Fe2Ni8Sn [No. 12]; r2SCAN meta-GGA; electrons per atom (filled shells, Fe 3d): 6.6; band centre from the Fermi level (filled shells, Fe 3d): -3.53 eV; electrons per atom (filled shells, Ni 3d): 8.9; band centre from the Fermi level (filled shells, Ni 3d): -2.21 eV; electrons per atom (filled shells, Sn 5s): 1.4; band centre from the Fermi level (filled shells, Sn 5s): -8.87 eV
Ca3Sn2S7 [No. 173]; r2SCAN+rVV10; nearest neighbours (Sn–S): 2.36 Å; nearest neighbours (Ca–S): 2.80 Å
Sr2ZnPoO6 [No. 12]; r2SCAN meta-GGA; r2SCAN gap without the coupling: 0.85 eV
ScSnO2 [No. 166]; r2SCAN meta-GGA; electrons per atom (filled shells, O 2p): 5.0; band centre from the Fermi level (filled shells, O 2p): -4.35 eV
Ca2YRh9 [No. 166]; r2SCAN meta-GGA; interband ε2 (0.5 eV): 132; interband ε2 (0.75 eV): 70; interband ε2 (1 eV): 56; interband ε2 (1.25 eV): 44; interband ε2 (1.5 eV): 36; interband ε2 (2 eV): 26
Sr2FeNbO6 [I4/m]; r2SCAN+U; distance to the next valence band of its spin: 0.00 eV
Sr2RhZn3Ga4 [No. 115]; r2SCAN meta-GGA; mean Bader charge (Sr): 1.38 e; mean Bader charge (Rh): -0.89 e; mean Bader charge (Zn): -0.28 e; mean Bader charge (Ga): -0.26 e
AgZnInSe3 [No. 8]; r2SCAN+rVV10; bulk modulus: 58 GPa
Ca3Bi2O [No. 63]; r2SCAN+rVV10; elastic constant (C11): 86.2 GPa; elastic constant (C12): 24.9 GPa; elastic constant (C13): 21.8 GPa; elastic constant (C22): 103 GPa; elastic constant (C23): 20.0 GPa; elastic constant (C33): 88.1 GPa
Pd8Sb2S [C2/m]; r2SCAN meta-GGA; states at Fermi level with spin-orbit coupling: 0.36 per eV per atom
GaSn [Pmmn]; r2SCAN meta-GGA; mean Bader basin volume (Ga): 19.4 Å³; mean Bader basin volume (Sn): 27.4 Å³
ScRuIrGa [No. 216]; r2SCAN meta-GGA; mean Bader charge (Sc): 1.56 e; mean Bader charge (Ru): -0.68 e; mean Bader charge (Ir): -1.37 e; mean Bader charge (Ga): 0.49 e
La2Pt4InSn [No. 164]; r2SCAN meta-GGA; states at the Fermi level: 0.50 per eV per atom
ZrTa2Te6 [No. 12]; r2SCAN+rVV10; elastic constant (C46): 11.6 GPa
Rb3Sr2UO6 [C2/m]; r2SCAN+U; computed least direct gap: 2.61 eV; computed band gap with spin-orbit coupling: 2.39 eV
Tl3Cd2VF9 [No. 164]; r2SCAN+U; nearest neighbours (V–F): 2.08 Å; nearest neighbours (Cd–F): 2.21 Å; nearest neighbours (Tl–F): 3.05 Å
Sr3Al2Sb4 [No. 15]; HSE06 hybrid DFT; computed band gap: 1.08 eV
YCl2F [No. 71]; r2SCAN+rVV10; formation energy: -3.26 eV/atom
Na2PuO3 [No. 15]; r2SCAN meta-GGA; magnetisation: 0.56 T
NiV2O4(SeO3)2 [P-1]; r2SCAN+U; elastic constant (C11): 127 GPa; elastic constant (C12): 40.7 GPa; elastic constant (C13): 34.6 GPa; elastic constant (C22): 212 GPa; elastic constant (C23): 31.6 GPa; elastic constant (C33): 107 GPa
K4TlCl5 [No. 71]; r2SCAN+rVV10 shifted to the HSE06 gap; refractive index at long wavelengths: 1.67; electronic permittivity: 2.79; refractive index at 589 nm: 1.70; birefringence at long wavelengths: 0.024; birefringence at 589 nm: 0.031; Abbe number: 30
CmClF2 [No. 63]; r2SCAN meta-GGA; net moment: 7 μB per formula unit; magnetisation: 1.18 T
Au2SnP2 [No. 63]; r2SCAN meta-GGA; states at Fermi level with spin-orbit coupling: 0.34 per eV per atom
Ca6MgGa5 [No. 65]; r2SCAN meta-GGA; mean Bader basin volume (Ca): 15.3 Å³; mean Bader basin volume (Mg): 22.9 Å³; mean Bader basin volume (Ga): 37.3 Å³
Rb4HgF7 [C2/m]; r2SCAN meta-GGA; electron density of states mass: 16 m_e; effective density of conduction states at 300 K: 1.7e+21 per cm³; distance to the next conduction band of its spin: 3.72 eV; hole mass: 2.8 m_e; hole density of states mass: 8.7 m_e; effective density of valence states at 300 K: 6.4e+20 per cm³
Sc6Ge2SbS3 [No. 12]; r2SCAN meta-GGA; elastic constant (C46): -11.6 GPa
NaTlOsBr6 [No. 163]; r2SCAN+rVV10; magnetic moment: 0.00 μB/atom
Ca2Ni4SnSi [No. 164]; r2SCAN meta-GGA; states at Fermi level with spin-orbit coupling: 0.53 per eV per atom
Ag4Cu3F10 [No. 139]; HSE06 hybrid DFT; sizes of the largest moments within atomic spheres (Cu): 0.87 μB
Pb4CrSb3O13 [R3m]; r2SCAN+U; electron density of states mass: 0.31 m_e; effective density of conduction states at 300 K: 4.3e+18 per cm³; distance to the next conduction band of its spin: 1.43 eV; hole mass: 3.6 m_e; hole density of states mass: 5.3 m_e; effective density of valence states at 300 K: 3e+20 per cm³
MgNiO3 [Pnma]; r2SCAN+U; bulk over shear modulus: 1.75; longitudinal sound speed: 8.50 km/s; transverse sound speed: 4.84 km/s; mean sound speed: 5.38 km/s; Debye temperature: 776 K; minimum lattice thermal conductivity: 2.4 W/(m K)
Y2PdTe3 [No. 62]; r2SCAN+rVV10 shifted to the HSE06 gap; refractive index at 589 nm (along a): 4.39; refractive index at 589 nm (along b): 3.81; refractive index at 589 nm (along c): 4.07